According to r2SCAN+rVV10, hexagonal Al3Ba3Ga2 (P63/mmc) has a crystal density of 4.73 g/cc, an E_compound − E_competing phases of -13 meV atom⁻¹, a cohesive energy of 3.44 eV per atom and an electronic DOS g(EF) of 0.44 per eV per atom.
According to r2SCAN meta-GGA, trigonal CIn2Pb5Zr2 (P-3m1) has a crystal density of 9.65 g/cc, a cohesive energy of 4.08 eV per atom and an electronic DOS g(EF) of 0.417 per eV per atom.
According to r2SCAN+rVV10, tetragonal FO3Ti2 (P4/mmm) has a crystal density of 4.33 g/cc, an E_compound − E_competing phases of 69 meV atom⁻¹, a cohesive energy of 6.57 eV per atom and an electronic DOS g(EF) of 0.22 per eV per atom. Measurements on FO3Ti2 (rutile, P42/mnm) find a density of 4.26 g/cm³ (X-ray density, X-ray cell).
At the r2SCAN meta-GGA level, trigonal AlCaLi6Si (P3m1) shows a crystal density of 1.43 g/cc, an E_compound − E_competing phases of 47 meV atom⁻¹, a cohesive energy of 2.38 eV per atom and an electronic DOS g(EF) of 0.22 per eV per atom.
According to r2SCAN meta-GGA, Ta3W2NiSi3 (Amm2) has a crystal density of 13.23 g/cc, an E_compound − E_competing phases of 4 meV atom⁻¹, a cohesive energy of 7.01 eV per atom and an electronic DOS g(EF) of 0.43 per eV per atom.
According to r2SCAN meta-GGA, tetragonal CaCu2Ge2 (I4/mmm) has a crystal density of 6.02 g/cc, a cohesive energy of 3.94 eV per atom and an electronic DOS g(EF) of 0.30 per eV per atom.
According to r2SCAN meta-GGA, orthorhombic BeC4LiSc2 (Immm) has a crystal density of 3.05 g/cc, an E_compound − E_competing phases of 214 meV atom⁻¹, a cohesive energy of 5.68 eV per atom and an electronic DOS g(EF) of 0.28 per eV per atom.
At the r2SCAN+rVV10 level, trigonal PtSeTe (P3m1) shows a crystal density of 9.82 g/cc, an E_compound − E_competing phases of 14 meV atom⁻¹, a cohesive energy of 4.20 eV per atom and an electronic DOS g(EF) of 0.30 per eV per atom.